the intermediate in the aqueous oxidation of the Si-C bond of Si(OSiH3)(OH)2-CH3 (a cluster model of a low-k organosilicate) by peracetic acid, 3 further explicit waters, etchant at 1 mol/L, multistep oxidation; at this point: adduct; B3LYP-D4/C-PCM; r(Si–C_leaving) 1.865 Å
product complex of the gas-phase reaction Hf(MeCp)2(CH3)2 + SiH(NH2)3 → HfH(MeCp)(CH3)2 + Si(NH2)3(cyclo[C(CH3)CHCHCHCH]), singlet; second reactant: a molecular model of a hydride on nitride; surface modeled: silicon nitride; ωB97X-D3(BJ); Si-C internuclear distance for the bond formed in going from reactants to products 1.90 Å; Mayer bond order of the Si–C bond formed in the reaction 0.91
product complex of the gas-phase reaction MoH2Cp2 + SiH(NH2)3 → MoH3Cp + Si(NH2)3(cyclo[CHCHCHCHCH]), singlet; second reactant: a molecular model of a hydride on nitride; surface modeled: silicon nitride; ωB97X-D3(BJ); Si-C internuclear distance for the bond formed in going from reactants to products 1.88 Å; Mayer bond order of the Si–C bond formed in the reaction 0.99
intermediate in the aqueous cleavage of the Si-C bond of Si(OH)2-CH2 in the ring Si(OH)2CH2(SiH2CH2) (a cluster model of SiC or SiCO) by HF, 3 further explicit waters, etchant at 1 mol/L, associative path; at this point: adduct; B3LYP-D4/C-PCM; r(Si–C_leaving) 1.997 Å; Si–F bond distance (new bond) 1.781 Å; ∠(new ligand–central atom–leaving group) 178 °
gas-phase ligand exchange between Ni(CH₂CHCH₂)₂ and SiH₃N(CH₃)₂ to give Ni(CH₂CHCH₂)(N(CH₃)₂) and SiH₃CH₂CHCH₂; ωB97X-D3(BJ); r(Si–C) for the bond formed in the second product 1.88 Å; Si-C Mayer BO (bond formed, product 2) 1.03; Hirshfeld (stockholder) charge on the second product's Si atom 0.31 e
transition state of the gas-phase ligand exchange SiH(CH3)3 + Si(CH3)3(N(CH3)2) → SiH(CH3)2(N(CH3)2) + Si(CH3)4, via the spin-singlet route; ωB97X-D3(BJ); breaking Si–C bond length 2.43 Å; MBO(Si–C) for the breaking bond 0.37; breaking Si–N bond length 1.90 Å; MBO(Si–N) for the breaking bond 0.67; Si-N distance (forming bond) 1.87 Å; Mayer bond index for the forming Si-N bond 0.75
transition state of the gas-phase reaction Hf(CH3)2Cp2 + SiCl(OSiH3)3 → Hf(CH3)2CpCl + Si(OSiH3)3(cyclo[CHCHCHCHCH]), singlet path, step 2 of 2; second reactant: a molecular model of a chloride; surface modeled: silica; ωB97X-D3(BJ); Si-C internuclear distance for the bond formed in going from reactants to products 1.89 Å; Mayer bond order of the Si–C bond formed in the reaction 0.82
Pt(CH₃)₂(CO)₂ + Si₂H₆ → Pt(SiH₃)(CH₃)(CO)₂ + SiH₃CH₃ silylation transition state in the gas phase, elementary reaction 2 of 2 in the spin-singlet route; ωB97X-D3(BJ); Si-C internuclear distance for the bond formed in going from reactants to products 2.14 Å; Mayer bond order of the Si–C bond formed in the reaction 0.79
ligand-exchange reaction Si(CH₃)₃(N(CH₃)₂) + SiCl(CH₃)₃ → SiCl(CH₃)₂(N(CH₃)₂) + Si(CH₃)₄ in the gas phase; ωB97X-D3(BJ); Si–C bond distance (reacting bond, first reactant) 1.87 Å; MBO of the reacting Si–C bond in reactant 1 1.13; q_Hirshfeld(Si) in the first reactant 0.41 e; Si–Cl interatomic distance for the bond undergoing reaction in the second reactant 2.08 Å; Mayer's bond order for the reacting silicon-chlorine bond in the second-listed reactant 1.09; Si Hirshfeld charge (reactant 2) 0.39 e
first-order saddle point on the gas-phase ligand-exchange pathway from Co(CH₂CHCH₂)(CO)₃ + SiH₂I₂ to CoI(CO)₃ + SiH₂ICH₂CHCH₂, triplet pathway; ωB97X-D3(BJ); Si-C distance (forming bond) 2.48 Å; Mayer bond index for the forming Si-C bond 0.39
first transition state in the aqueous oxidation of the Si-C bond of Si(OH)2F-CH2SiH3 (a cluster model of SiC or SiCO) by H2O2 with F⁻, 3 further explicit waters, etchant at 1 mol/L, its parts already together, multistep oxidation; at this point: Si-O forms and H transfer; B3LYP-D4/C-PCM; r(Si–C_leaving) 1.852 Å; imaginary-mode frequency ν_i (magnitude) 93 1/cm; Si-O distance (forming bond) 2.239 Å; angle between the forming bond and the leaving-group bond 82 °
intermediate of the gas-phase ligand exchange Pt(CH3)2(cod) + SiH2Cl2 → PtH(CH3)(cod) + SiHCl2CH3, singlet, whose only reacting bonds are the old Pt-C and the new Pt-H; cod: 1,5-cyclooctadiene; ωB97X-D3(BJ); Si-C internuclear distance for the bond formed in going from reactants to products 2.93 Å; Mayer bond order of the Si–C bond formed in the reaction 0.07